DFT results

formula  case  method  remark  result
the reaction Ir(CH3C(O)CHC(CH2)O)* → Ir* + CH3C(O)CHC(CH2)O* on Al/Ir-terminated IrAl(110)  -  RPBE//rev-vdW-DF2  this method puts whole depositions too far uphill  reaction energy E_rxn, non-interacting separate adsorbates -0.06 eV
H-transfer step from adsorbed CHCHCH2O to the Co(0001) surface, CHCHCH2O* → CCHCH2O* + H*  -  optB88-vdW//rev-vdW-DF2  not checked against measurements  reaction energy E_rxn, non-interacting separate adsorbates -0.27 eV
H-transfer step from adsorbed CH2CC to the Rh(211) surface, CH2CC* → CHCC* + H*  -  RPBE//rev-vdW-DF2  not checked against measurements  reaction energy E_rxn, non-interacting separate adsorbates 0.38 eV
bare tantalum (110) facet  etch step ClF3(g) → Cl (on 3 Ta) + 3 F (each on 3 Ta) (ClF3 breaking its Cl-F bond), periodic surface cell, 1.23 nm² in area  rev-vdW-DF2//r²SCAN+rVV10  not checked against measurements  reaction energy ΔEr from the isolated reactants to the product -14.66 eV
MoO2(acac)* → MoO2* + acac* on Mo(321)  acac: acetylacetonate  optB88-vdW//rev-vdW-DF2  this method puts whole depositions too far uphill  reaction energy E_rxn, non-interacting separate adsorbates -0.88 eV
SiBr2CH3* → SiBrCH3* + Br* on Si-terminated HfSi(210) (b < c < a)  -  rev-vdW-DF2  not checked against measurements  reaction energy E_rxn, non-interacting separate adsorbates -0.18 eV
ligand-dissociation step Ir(cyclo[CCHCHCHCH])(CH2CHCHCH2)* ⟶ Ir(CH2CHCHCH2)* + cyclo[CCHCHCHCH]* at the Ir(111) surface  -  r²SCAN+rVV10//rev-vdW-DF2  this method puts whole depositions too far uphill  reaction energy E_rxn, non-interacting separate adsorbates 0.91 eV
otherwise clean Si(001)-2×1 under −1.5% in-plane strain  reaction GeH3* → GeH2* + H* (decomposition of an adsorbed fragment; the group's H moves to a surface Si atom that is three or more bonds from its site, and its Ge atom bonds to a surface Si atom that is bonded to its site) at the two atoms of one dimer (Si-GeH3 and Si-H), slab model with a 2.29 nm² lateral cell  r²SCAN+rVV10  not checked against measurements; a bare dimer is flat rather than buckled in some state; other bonds change too; the path was followed in a higher electronic state  reaction energy, E(products) − E(reactants) -0.06 eV
the reaction AlFI2* → AlI2* + F* on Al/Rh-terminated RhAl(110)  -  r²SCAN+rVV10//rev-vdW-DF2  this method puts whole depositions too far uphill; a bond is so stretched that an adsorbate may be little more than its pieces; a pose with a barely broken bond is lower  reaction energy E_rxn, non-interacting separate adsorbates 1.44 eV
Si3H8* → SiH3SiH2* + SiH3* step on the Ni/Si-terminated NiSi(010) slab (bulk axes ordered b < a < c)  -  RPBE//rev-vdW-DF2  not checked against measurements; an adsorbate has partly split; a pose with a barely broken bond is lower  reaction energy E_rxn, non-interacting separate adsorbates -0.60 eV
amorphous SiO2 with 4.1 OH per nm²  reaction O-H* + Zr(NMe2)4 → O-Zr(NMe2)3* + HNMe2 (with further changes of bonds; Zr(NMe2)4 = tetrakis(dimethylamido)zirconium), 1.45 nm² cell  optB88-vdW//r²SCAN+rVV10  not checked against measurements; one patch of a glass that a learned potential made; other bonds change too; the slab has a lower form  reaction energy to the adsorbed products, relative to the separated reactants -3.52 eV; energy of the separated products relative to the separated reactants -2.21 eV; ΔE_des (gaseous product) 1.31 eV
decomposition of CH3N* into CH3* and N* over Hf/N-terminated HfN(100)  -  optB88-vdW//rev-vdW-DF2  not checked against measurements; the program warned about an electronic state  reaction energy E_rxn, non-interacting separate adsorbates 0.38 eV